| Formula | Symmetry | System | Theory | Remark | Result |
|---|---|---|---|---|---|
| CH₂NH(ads) on CoSi(100) with Co/Si termination | - | - | detailed balance with unit sticking on RPBE//rev-vdW-DF2 | the same calculation in rev-vdW-DF2 missed its lab check on binding energies | log10 of the thermal desorption rate constant k_des in s⁻¹ at 200 °C 5.7; log10 of the thermal desorption rate constant k_des in s⁻¹ at 300 °C 7.8; log10 of the thermal desorption rate constant k_des in s⁻¹ at 400 °C 9.3 |
| clean (100) surface of TiN | - | bis(tert-butylimido)bis(dimethylamido)molybdenum adsorbed on a full inhibitor layer of aniline (bound by aniline → C6H6N* + ½ H2; 4.5 per nm²), surface cell area 1.78 nm² | r2SCAN+rVV10 | not checked against measurements; its electronic state is in doubt | non-dissociative adsorption energy (negative if bound) -0.71 eV |
| (110)-oriented SrTiO₃/CaHfO₃ perovskite superlattice | - | alternating 1 and 1 cation planes, zero stress | LDA | not checked against measurements | ΔEf w.r.t. 0.5 SrTiO₃ + 0.5 CaHfO₃ (both perovskite) 114.2 meV per formula unit |
| hydrogen interstitial defect in amorphous In-Ga-Zn oxide of metal composition In:Ga:Zn = 3:2:1 | - | mean across samples | HSE06 | a learned potential made the glass; not checked against measurements; the RPA puts such levels lower in energy; some of its traps are shallow in r2SCAN, and may ionise in a larger cell | E_CBM − ε(+1/-1), each charge state in its own ground-state site -0.61 eV |
| gas-phase reaction SiHBr3 → SiBr3 + H | - | - | a collision-limit estimate on ωB97M-V//PBE0-D3(BJ) with Lindemann falloff | not checked against measurements | log10 of the upper limit to the rate constant in s⁻¹ at 300 °C in 100 Pa of N₂ -18.0 |
| α-quartz SiO2 | P3221 | P on Si's site next to interstitial F, charge +1, spin 1/2, about C1 symmetry, nucleus: Si with 4 O at 1.62 to 1.88 Å and 1 F at 1.64 Å, 1.88 Å from the atom with the most spin | r2SCAN on HSE06 geometries | HSE06, which gave the structure, may spread the hole too far | spin-up minus spin-down electron count in the atom's Voronoi cell -0.011 electrons |
| La on Mo's site in free-standing monolayer 2H-MoS2 | - | - | HSE06 | a charge is only barely stable; such values missed their lab check | charge-state transition level (+1/0) referenced to the VBM 0.06 eV; charge-state transition level (+1/0) under the CBM 2.16 eV; (+1/0) transition level referenced to vacuum -6.31 eV |
| O-site Cl dopant in amorphous InGaZnO (In/Ga/Zn = 1/4/1) | - | site: O, original coordination: 3 Ga (1.88, 1.89, 2.00 Å), Fermi level: CBM, reference states: ½Cl₂ and ½O₂ | HSE06 | a learned potential made the glass; not checked against measurements; one site in one model; may include the glass's own relaxation; the ion has left its site, so it's more like an interstitial near a neutral vacancy; includes a lasting rearrangement of the glass | E^f (q = -1) 3.17 eV |